Calculated properties

| Crystal | Symmetry | Method | Result |
|---|---|---|---|
| K2LiMnH6 | P-3m1, no. 164 | r2SCAN | energy above hull 0.0 meV/atom; cohesive energy 2.34 eV/atom; density 1.80 g/cm³ |
| HfMnRhPt | I-4m2, no. 119 | r2SCAN | log moment slope with log volume 0.25; hydrostatic bulk modulus 186 GPa |
| AgBiPdS3 | P212121 | r2SCAN | electrons per atom (filled shells, Ag 4d) 9.8; band centre from the valence band top (filled shells, Ag 4d) -3.39 eV; electrons per atom (filled shells, Bi 6s) 1.9; band centre from the valence band top (filled shells, Bi 6s) -10.49 eV; electrons per atom (filled shells, Bi 6p) 2.3; electrons per atom (filled shells, Pd 4d) 8.9 |
| C9H12N4O3 | P-1 | HSE06 | calculated band gap 5.19 eV |